[DFT (r2SCAN)] silicon-I, N at a substitutional site, charge 0, C3v symmetry, atom: the defect's N, with 3 Si as neighbours: single-atom (Einstein) wavenumber (stiffest axis, with all other atoms held) = 597 cm-1, single-atom (Einstein) wavenumber (middle axis, with all other atoms held) = 591 cm-1, single-atom (Einstein) wavenumber (softest axis, with all other atoms held) = 311 cm-1
[DFT (r2SCAN)] theta-aluminum oxide, substitutional Hf on the Al site paired with substitutional Si on the Al site, charge -1, Cs symmetry, atom: the defect's Si, with 4 O as neighbours: single-atom (Einstein) wavenumber (stiffest axis, with all other atoms held) = 523 cm-1, single-atom (Einstein) wavenumber (middle axis, with all other atoms held) = 494 cm-1, single-atom (Einstein) wavenumber (softest axis, with all other atoms held) = 479 cm-1
[PBEsol at r2SCAN's lattice] α-quartz SiO2 in P3221, N on O's site next to S on O's site, charge 0, C1 symmetry, atom: the defect's N, with 2 Si as neighbours: single-atom (Einstein) wavenumber (stiffest axis, with all other atoms held) = 1008 cm-1
[DFT (r2SCAN)] 4H-silicon carbide in P6_3mc, substitutional N on the C site paired with a Si vacancy, 4H polytype, charge -3, Cs symmetry, atom: the defect's N, with 3 Si as neighbours: single-atom (Einstein) wavenumber (stiffest axis, with all other atoms held) = 774 cm-1, single-atom (Einstein) wavenumber (middle axis, with all other atoms held) = 766 cm-1, single-atom (Einstein) wavenumber (softest axis, with all other atoms held) = 452 cm-1
[DFT (r2SCAN)] beta-silicon nitride, O interstitial defect paired with an O interstitial defect, charge -2, C1 symmetry, atom: the defect's O with the shorter distance to its nearest Si, with 2 Si as neighbours (remark: the defect has a further local mode, which wasn't calculated): single-atom (Einstein) wavenumber (stiffest axis, with all other atoms held) = 826 cm-1, single-atom (Einstein) wavenumber (middle axis, with all other atoms held) = 520 cm-1, single-atom (Einstein) wavenumber (softest axis, with all other atoms held) = 451 cm-1
[DFT (r2SCAN)] monoclinic hafnia in P2_1/c, substitutional Si on the Hf site paired with substitutional Si on the Hf site, charge -2, C1 symmetry, atom: the defect's Si with the longer distance to its nearest O, with 3 O as neighbours: single-atom (Einstein) wavenumber (stiffest axis, with all other atoms held) = 453 cm-1, single-atom (Einstein) wavenumber (middle axis, with all other atoms held) = 404 cm-1, single-atom (Einstein) wavenumber (softest axis, with all other atoms held) = 377 cm-1